LaPtNiGa in R3m | PBEsol | single-crystal elastic constant C13: 70.07 GPa | single-crystal elastic constant C33: 133.0 GPa | single-crystal elastic constant C44: 22.69 GPa | directionally averaged bare plasma frequency: 4.876 eV | ħω_p,ab: 5.351 eV | c-axis Drude plasma frequency: 3.751 eV
Zr2CuSn in P4/mmm | HSE12s | single-crystal elastic constant C13: 96.94 GPa | single-crystal elastic constant C33: 151.0 GPa | single-crystal elastic constant C44: 83.44 GPa | νH: 0.333 | polycrystalline longitudinal elastic wave velocity vl: 4.627 km/s | S-wave velocity of the polycrystalline material: 2.313 km/s
ZnGaSbTe in R3m | PBEsol | single-crystal elastic constant C13: 26.20 GPa | single-crystal elastic constant C33: 99.42 GPa | single-crystal elastic constant C44: 24.11 GPa | νH: 0.268 | polycrystalline longitudinal elastic wave velocity vl: 3.936 km/s | S-wave velocity of the polycrystalline material: 2.217 km/s
Bi2RuAlO6 in R-3 | PBEsol | single-crystal elastic constant C13: 87.50 GPa | single-crystal elastic constant C33: 209.8 GPa | single-crystal elastic constant C44: 70.59 GPa | highest zone-center phonon frequency of the computed cell: 676.2 cm^-1 | highest spin moment of any atom: 0.618 Bohr magnetons | νH: 0.335
GaSbSe4 in P-42c | optB88-vdW | single-crystal elastic constant C13: 9.28 GPa | single-crystal elastic constant C33: 20.55 GPa | single-crystal elastic constant C44: 6.57 GPa | νH: 0.343
Al4PAs2Sb in I-4 | r2SCAN | single-crystal elastic constant C13: 53.74 GPa | single-crystal elastic constant C33: 112.0 GPa | single-crystal elastic constant C44: 55.11 GPa | νH: 0.255 | Vickers hardness HV from an empirical formula: 6.477 GPa | polycrystalline longitudinal elastic wave velocity vl: 6.030 km/s
MgZn7SSe7 in P3m1 | PBEsol | single-crystal elastic constant C13: 38.17 GPa | single-crystal elastic constant C33: 120.5 GPa | single-crystal elastic constant C44: 20.23 GPa | νH: 0.322 | polycrystalline longitudinal elastic wave velocity vl: 4.440 km/s | S-wave velocity of the polycrystalline material: 2.276 km/s
ScBSe3 in R-3c | PBEsol | single-crystal elastic constant C13: 45.64 GPa | single-crystal elastic constant C33: 69.37 GPa | single-crystal elastic constant C44: 30.55 GPa | νH: 0.308 | polycrystalline longitudinal elastic wave velocity vl: 4.792 km/s | S-wave velocity of the polycrystalline material: 2.525 km/s
MgZrGa2 in P4/mmm | PBEsol | single-crystal elastic constant C13: 61.60 GPa | single-crystal elastic constant C33: 184.3 GPa | single-crystal elastic constant C44: 67.54 GPa | νH: 0.221 | polycrystalline longitudinal elastic wave velocity vl: 5.447 km/s | S-wave velocity of the polycrystalline material: 3.259 km/s
K2TeBr4I2 in I4/m | PBEsol | single-crystal elastic constant C13: 9.95 GPa | single-crystal elastic constant C33: 23.94 GPa | single-crystal elastic constant C44: 6.36 GPa | νH: 0.298 | polycrystalline longitudinal elastic wave velocity vl: 2.137 km/s | S-wave velocity of the polycrystalline material: 1.147 km/s
KMg4Bi3 in P4/mmm | AM05 | single-crystal elastic constant C13: 10.08 GPa | single-crystal elastic constant C33: 36.08 GPa | single-crystal elastic constant C44: 2.82 GPa | νH: 0.332
Sr4MgS5 in I4/mmm | PBEsol | single-crystal elastic constant C13: 21.44 GPa | single-crystal elastic constant C33: 125.0 GPa | single-crystal elastic constant C44: 27.26 GPa | νH: 0.236 | polycrystalline longitudinal elastic wave velocity vl: 5.360 km/s | S-wave velocity of the polycrystalline material: 3.150 km/s
ZrPbO4 in I4_1/a | PBEsol | single-crystal elastic constant C13: 94.75 GPa | single-crystal elastic constant C33: 255.8 GPa | single-crystal elastic constant C44: 29.70 GPa | νH: 0.395 | polycrystalline longitudinal elastic wave velocity vl: 5.166 km/s | S-wave velocity of the polycrystalline material: 2.156 km/s
TiIrRhPb in I-4m2 | PBEsol | single-crystal elastic constant C13: 157.8 GPa | single-crystal elastic constant C33: 335.8 GPa | single-crystal elastic constant C44: 72.21 GPa | νH: 0.340 | polycrystalline longitudinal elastic wave velocity vl: 4.613 km/s | S-wave velocity of the polycrystalline material: 2.273 km/s
MgAlPSe in R3m | PBEsol | single-crystal elastic constant C13: 38.18 GPa | single-crystal elastic constant C33: 121.9 GPa | single-crystal elastic constant C44: 19.36 GPa | νH: 0.319 | polycrystalline longitudinal elastic wave velocity vl: 5.865 km/s | S-wave velocity of the polycrystalline material: 3.023 km/s
MoPtNi2 in I4/mmm | PBEsol | single-crystal elastic constant C13: 220.3 GPa | single-crystal elastic constant C33: 330.6 GPa | single-crystal elastic constant C44: 155.9 GPa | directionally averaged bare plasma frequency: 4.949 eV | ħω_p,ab: 5.719 eV | ⟨ρλ⟩ (orientational average): 8.505 10⁻¹⁶ Ω m²
Cr2RhAu5 in I4/mmm | PBEsol | single-crystal elastic constant C13: 156.6 GPa | single-crystal elastic constant C33: 216.9 GPa | single-crystal elastic constant C44: 80.92 GPa | highest spin moment of any atom: 3.572 Bohr magnetons | νH: 0.365 | polycrystalline longitudinal elastic wave velocity vl: 3.961 km/s
Zr2CSb in R-3m | PBEsol | single-crystal elastic constant C13: 107.9 GPa | single-crystal elastic constant C33: 212.6 GPa | single-crystal elastic constant C44: 53.26 GPa | directionally averaged bare plasma frequency: 5.199 eV | ħω_p,ab: 5.901 eV | c-axis Drude plasma frequency: 3.386 eV
AsSeI in P3m1 | rev-vdW-DF2 | single-crystal elastic constant C13: 11.54 GPa | single-crystal elastic constant C33: 30.52 GPa | single-crystal elastic constant C44: 10.18 GPa | νH: 0.258
Ba2IrCu in R3m | PBEsol | single-crystal elastic constant C13: 5.81 GPa | single-crystal elastic constant C33: 23.16 GPa | single-crystal elastic constant C44: 2.07 GPa | directionally averaged bare plasma frequency: 2.054 eV | ħω_p,ab: 1.674 eV | c-axis Drude plasma frequency: 2.656 eV
TaIr2Ni in P4/mmm | PBEsol | single-crystal elastic constant C13: 243.4 GPa | single-crystal elastic constant C33: 463.8 GPa | single-crystal elastic constant C44: 189.6 GPa | νH: 0.283 | polycrystalline longitudinal elastic wave velocity vl: 5.301 km/s | S-wave velocity of the polycrystalline material: 2.917 km/s
LiTlGeF6 in P312 | PBEsol | single-crystal elastic constant C13: 20.45 GPa | single-crystal elastic constant C33: 48.31 GPa | single-crystal elastic constant C44: 12.82 GPa | νH: 0.320 | polycrystalline longitudinal elastic wave velocity vl: 3.155 km/s | S-wave velocity of the polycrystalline material: 1.625 km/s
B5N4As in I-4 | GFN1-xTB (tight binding) | single-crystal elastic constant C13: 170.4 GPa | single-crystal elastic constant C33: 552.5 GPa | single-crystal elastic constant C44: 298.3 GPa | νH: 0.173 | Vickers hardness HV from an empirical formula: 37.42 GPa | polycrystalline longitudinal elastic wave velocity vl: 12.16 km/s
Rh2ZnGe in P4/mmm | HSE06 | single-crystal elastic constant C13: 149.2 GPa | single-crystal elastic constant C33: 264.0 GPa | single-crystal elastic constant C44: 39.05 GPa | νH: 0.382 | polycrystalline longitudinal elastic wave velocity vl: 5.020 km/s | S-wave velocity of the polycrystalline material: 2.196 km/s